DFT results

| formula | system | method | remark | result |
|---|---|---|---|---|
| amorphous InGaZnO4 (cooled at 3 K/ps) | O atom (bonded to 2 In, 1 Ga and 1 Zn at 1.90 to 2.23 Å), defect-free, quenched sample 3 | r2SCAN with semicore states | such values missed their lab check; a learned potential made the glass | ¹⁷O C_Q -2.85 MHz |
| model of the native oxide film on cobalt, wurtzite CoO(0001) with bridging OH at a surface density of 5.7 nm⁻² | reaction pyridine → C5H4N* + H* (by C-H scission), cell footprint 1.40 nm², gas pressure set to 10 Pa | transition-state theory on HSE06-D3(BJ)//r2SCAN+rVV10 | r2SCAN+rVV10 missed its lab check on sticking probabilities; a lower path may exist; includes a rearrangement of the surface; other bonds change too | activation energy for reaction out of the adsorbed state from the Arrhenius equation at 250 °C 1.00 eV; log10 of the rate constant from the adsorbed state in s⁻¹ at 250 °C 3.3; log10 of forward reaction events per site per second at 250 °C, disregarding the reverse reaction -0.1 |
| reaction Mo(N(CH3)2)4(g) + 8/7 HCHO(g) → Mo(s) + 24/7 HN(CH3)2(g) + 4/7 HCN(g) + 8/7 CO(g) + 4/7 CH3(g) | - | CCSD(T) with measured sublimation enthalpies | - | ΔH(298 K) of reaction -0.38 eV |
| wurtzite-type AlN with Y substituting 25% of the cations in c-axis-oriented columns | Al36Y12N48 supercell, zero stress | r2SCAN+rVV10 | - | basal-plane static dielectric constant at fixed strain 10.11; εzz (static, z ∥ c) at constant strain 11.88 |
| bare TiN(100) | reaction SiMe2(nBu)(NMe2) → C8H20NSi* + H* (by C-H scission, with the H going to the surface's N; SiMe2(nBu)(NMe2) = butyl(dimethylamino)dimethylsilane), 1.16 nm² cell | r2SCAN+rVV10 | crowded by its periodic images | H–N separation at the saddle point for the bond that forms 1.29 angstrom; dTS(C–H) of the bond cleaved in the reaction 1.51 angstrom; lower bound on ν_imag of the transition state 1323 cm^-1 |
| a free-standing (111) film of 2 cation layers cut from monoclinic (P21/c) HfO2 | in-plane lattice relaxed, with areas as cut, bare | r2SCAN+rVV10 | not checked against measurements; the film left that phase as it relaxed, and what it became depends on the search | lower principal in-plane strain from the bulk's lattice (positive if tensile) -14.32 %; higher principal in-plane strain from the bulk's lattice (positive if tensile) -5.06 %; energy gained by relaxing the in-plane lattice 397.9 meV per cation |
| amorphous InGaZnO_x (In/Ga/Zn molar ratio 1/1/2) | In atom (bonded to 5 O; to 6 O without the defect; 2.46 Å from the defect) at an O vacancy holding one H (charge +1; as H on metal; the missing O was bonded to 2 In and 2 Zn; nearest metals Zn at 1.9 Å, In at 2.1 Å, In at 2.5 Å, Zn at 3.0 Å and Ga at 3.4 Å) | HSE06 on r2SCAN geometries | such values missed their lab check, which had only other elements; a learned potential made the glass | quadrupole coupling constant C_Q of ¹¹⁵In -265 MHz |
| (101)-oriented α-cristobalite SiO2 with a single-silanol surface concentration of 4.9 × 10¹⁴ cm⁻² | Ga atom (in CH4GaO; bonded to O and C, and to 2 O of the surface) of the adsorbed product of the step O-GaMe2* + H2O → O-GaMe(OH)* + CH4 (earlier: GaMe3 binds at O-H and loses Me as CH4), surface coverage 0.61 nm⁻² | HSE06 ΔSCF on r2SCAN+rVV10 geometries | not checked against measurements; the product may have lower forms | ΔEB(Ga 2p3/2) with Ga bonded to 3 C in gas-phase GaMe3 as zero 0.57 eV |
| gaseous MgH(iPr)⁺ | doublet, cation of: hydrido(isopropyl)magnesium | ωB97X-D3(BJ) | - | zero-point vibrational energy 2.591 eV |
| transition state of the gas-phase protolysis MoCp(CO)2(NO) + HCOOH → Mo(HCOO)(CO)2(NO) + CpH | on the singlet potential energy surface | ωB97X-D3(BJ) | - | distance between the H and C atoms of the bond being made 1.35 angstrom; Mayer bond index for the forming H-C bond 0.48 |
| Pca2₁ HfO2 with 3.12% Mg on cation sites, compensated by vacancies on 1.56% of O sites | epitaxially strained to the (001) plane of the polar phase at -3% biaxial strain, in its own lowest-energy orientation, single Hf31MgO63 SQS | HSE06 on r2SCAN+rVV10 geometries | not checked against measurements | highest occupied state relative to that of the polar Pca2_1 film (anion alignment) -0.10 eV; conduction-band-minimum shift from the polar Pca21 film's value, anion-aligned -0.09 eV |
| titanium at the Σ3 (112)[1-10] symmetric tilt grain boundary in fcc aluminum | area per solute atom of 0.78 nm² | DFT (PBEsol) | only its sign in r2SCAN was checked against measurements; may depend on the cell's size | change in Griffith work of interfacial separation per solute atom (Rice-Wang, negative if embrittling), solute at the energetically preferred site on either fracture surface 0.37 eV |
| bare Ru(0001) surface | reaction OctSH → C8H17S* + H* (by C-H scission; OctSH = 1-octanethiol), cell footprint 1.57 nm², gas pressure set to 10 Pa | transition-state theory on rev-vdW-DF2//r2SCAN+rVV10 | this method missed its lab check on sticking probabilities; crowded by its periodic images; with estimated vibrations | log10 of the rate constant from the adsorbed state in s⁻¹ at 250 °C 6.5 |
| wurtzite Al0.75Sc0.25N alloyed with Ga at 16.7% of the cation sites | (0001) growth plane, +2% biaxial strain, one quasi-random Al28Sc12Ga8N48 simulation cell, free of domain walls | r2SCAN+rVV10 | this method missed its lab check | out-of-plane d33,f of a substrate-clamped film 12.11 pm/V |
| H-covered Si(001)-2×1 with unrebonded SB steps | reaction SnCl4(g) + H* → SnCl3* + HCl(g) (exchange with a surface group; the two bonds swap partners) at a surface Si atom at a step's edge, 4.73 nm² cell | HSE06-D3(BJ)//r2SCAN+rVV10 with a CCSD(T) cluster correction | not checked against measurements | binding energy before reaction (negative if bound) -0.47 eV; reaction energy with both reactants and products at infinite separation -0.15 eV; reaction energy from separated reactants to adsorbed products, before desorption -0.42 eV; E_des of the gaseous product 0.27 eV |
| wurtzite GaN | Sc_Ga-V_N associate, spin magnetic moments of 1 and 0 μB in charge states +2 and +1, respectively | DD-r2SCAN | such barriers missed their lab check, and real ones can be far lower | classical electron trapping barrier from configuration-coordinate potential energy curves, defect charge +2 before capture 1.37 eV; nonradiative electron capture barrier in the Marcus approximation, charge state +2 before capture 1.40 eV; ΔEb for hole capture, q = +1 (classical, from potential energy curves along the configuration coordinate) 0.01 eV; Marcus hole-capture barrier, q = +1 0.01 eV |